First-principles data

1. isolated system of one neutral yttrium atom and one neutral molybdenum atom, pair energy minus the sum of the isolated-atom energies, lowest state found: scalar-relativistic Hartree-Fock (remark: not checked against measurements) interaction energy (0.3 Å apart) 10001.4 eV, interaction energy (0.35 Å apart) 6734.2 eV, interaction energy (0.4 Å apart) 4791.2 eV, interaction energy (0.45 Å apart) 3401.3 eV, interaction energy (0.5 Å apart) 2430.8 eV, interaction energy (0.6 Å apart) 1348.7 eV
2. isolated system of one neutral germanium atom and one neutral xenon atom, pair energy minus the sum of the isolated-atom energies, lowest state found: scalar-relativistic Hartree-Fock (remark: not checked against measurements) interaction energy (0.7 Å apart) 845.5 eV, interaction energy (0.8 Å apart) 517.3 eV, interaction energy (0.9 Å apart) 320.5 eV, interaction energy (1 Å apart) 205.5 eV, interaction energy (1.1 Å apart) 136.8 eV, interaction energy (1.2 Å apart) 93.90 eV
3. isolated system of one neutral sodium atom and one neutral magnesium atom, pair energy minus the sum of the isolated-atom energies, lowest state found: scalar-relativistic LDA (remark: not checked against measurements) interaction energy (2.4 Å apart) 0.377 eV, interaction energy (2.6 Å apart) 0.041 eV, interaction energy (2.8 Å apart) -0.148 eV, interaction energy (3 Å apart) -0.242 eV
4. an isolated pair of neutral Br and Tl atoms, lowest electronic state found, relative to the separate atoms: scalar-relativistic Hartree-Fock (remark: not checked against measurements; lacks spin-orbit coupling, which matters here) interaction energy (1.8 Å apart) 7.128 eV, interaction energy (2 Å apart) 1.329 eV, interaction energy (2.2 Å apart) -1.362 eV
5. an isolated pair of neutral Cl and Kr atoms, lowest electronic state found, relative to the separate atoms: scalar-relativistic PBE0 (remark: not checked against measurements) interaction energy (1.8 Å apart) 6.109 eV, interaction energy (2 Å apart) 2.795 eV, interaction energy (2.2 Å apart) 1.181 eV, interaction energy (2.4 Å apart) 0.441 eV, interaction energy (2.6 Å apart) 0.130 eV, interaction energy (2.8 Å apart) 0.013 eV
6. isolated system of one neutral carbon atom and one neutral vanadium atom, pair energy minus the sum of the isolated-atom energies, lowest state found: scalar-relativistic PBE0 (remark: not checked against measurements) interaction energy (0.8 Å apart) 55.62 eV, interaction energy (0.9 Å apart) 29.88 eV, interaction energy (1 Å apart) 14.89 eV, interaction energy (1.1 Å apart) 6.360 eV, interaction energy (1.2 Å apart) 1.445 eV, interaction energy (1.3 Å apart) -1.348 eV
7. isolated system of one neutral gallium atom and one neutral strontium atom, pair energy minus the sum of the isolated-atom energies, lowest state found: scalar-relativistic PBE0 (remark: not checked against measurements) interaction energy (1.2 Å apart) 62.73 eV, interaction energy (1.3 Å apart) 42.87 eV, interaction energy (1.4 Å apart) 29.63 eV, interaction energy (1.5 Å apart) 20.75 eV, interaction energy (1.6 Å apart) 14.72 eV, interaction energy (1.8 Å apart) 7.575 eV
8. isolated system of one neutral beryllium atom and one neutral technetium atom, pair energy minus the sum of the isolated-atom energies, lowest state found: scalar-relativistic MP2 (remark: not checked against measurements; less sure, as one determinant describes the pair poorly) interaction energy (2 Å apart) -0.215 eV
9. isolated system of one neutral neon atom and one neutral xenon atom, pair energy minus the sum of the isolated-atom energies, lowest state found: scalar-relativistic MP2 (remark: the same calculation in r2SCAN missed its lab check on noble gases' repulsion below 80 eV) interaction energy (2 Å apart) 3.341 eV, interaction energy (2.2 Å apart) 1.700 eV, interaction energy (2.4 Å apart) 0.839 eV, interaction energy (2.6 Å apart) 0.400 eV, interaction energy (2.8 Å apart) 0.181 eV, interaction energy (3 Å apart) 0.075 eV
10. isolated system of one neutral antimony atom and one neutral rhenium atom, pair energy minus the sum of the isolated-atom energies, lowest state found: scalar-relativistic PBE0 (remark: not checked against measurements; lacks spin-orbit coupling, which matters here) interaction energy (1.1 Å apart) 192.3 eV, interaction energy (1.2 Å apart) 125.6 eV, interaction energy (1.3 Å apart) 82.58 eV, interaction energy (1.4 Å apart) 54.93 eV, interaction energy (1.5 Å apart) 36.06 eV, interaction energy (1.6 Å apart) 23.12 eV
11. isolated system of one neutral titanium atom and one neutral germanium atom, pair energy minus the sum of the isolated-atom energies, lowest state found: scalar-relativistic Hartree-Fock (remark: not checked against measurements) interaction energy (2 Å apart) 2.005 eV, interaction energy (2.2 Å apart) 0.157 eV
12. isolated system of one neutral chlorine atom and one neutral hafnium atom, pair energy minus the sum of the isolated-atom energies, lowest state found: scalar-relativistic Hartree-Fock (remark: not checked against measurements; lacks spin-orbit coupling, which matters here) interaction energy (1 Å apart) 134.8 eV, interaction energy (1.1 Å apart) 88.65 eV, interaction energy (1.2 Å apart) 59.42 eV, interaction energy (1.3 Å apart) 39.31 eV, interaction energy (1.4 Å apart) 25.35 eV, interaction energy (1.5 Å apart) 15.73 eV